Computed values

Ag1 Au1 Nb2 S4 in P3̄m1, no. 164 / r²SCAN / sulfur 3p occupation number per atom 4.5 / sulfur 3p band centre (filled states only, Fermi level at zero) -4.39 eV
C2 Cr4 P1 Zn1 in P6̄m2, no. 187 / r²SCAN / phosphorus 3p occupation number per atom 3.6 / phosphorus 3p band centre (filled states only, Fermi level at zero) -4.21 eV